MgZnO₂ in No. 156, (10-10) biaxial strain, ε = -1%
functional: PET-OMAD-S+D3(BJ) (machine-learned potential)
strain energy: 1.143 meV per atom
average in-plane normal stress (+ tensile, − compressive): -1.550 GPa

LiScSTe in No. 25, (001) biaxial strain, ε = -1%
functional: PET-OMat-S (machine-learned potential)
strain energy: 1.719 meV per atom
average in-plane normal stress (+ tensile, − compressive): -1.264 GPa

HfSi2O6 in C222, +2% uniaxial strain along [010]
functional: DFT (PBE)
strain energy: 1.656 meV per atom
uniaxial stress (tension positive): 1.580 GPa

Nb₃Ir in No. 223, (001) biaxial strain, ε = -1.2%
functional: PET-OMAD-S (machine-learned potential)
strain energy: 6.032 meV per atom
average in-plane normal stress (+ tensile, − compressive): -4.931 GPa

Ti₅NbN₆ in No. 12, (001) biaxial strain, ε = -1.5%
functional: CHGNet 0.3.0 (machine-learned potential)
strain energy: 4.078 meV per atom
average in-plane normal stress (+ tensile, − compressive): -4.417 GPa

tetragonal calcium titanate in No. 140, ε_[110] = -1%, uniaxial
functional: r2SCAN meta-GGA
strain energy: 1.154 meV per atom
uniaxial stress (tension positive): -3.032 GPa

ZnCdSi₂O₆ in No. 8, (010) biaxial strain, ε = -1.5%
functional: PET-OMat-S (machine-learned potential)
strain energy: 5.573 meV per atom
average in-plane normal stress (+ tensile, − compressive): -6.108 GPa

Pb₆SnSe₇ in No. 139, ε_[001] = +1%, uniaxial
functional: MACE-MPA-0 (machine-learned potential)
strain energy: 0.845 meV per atom
uniaxial stress (tension positive): 0.887 GPa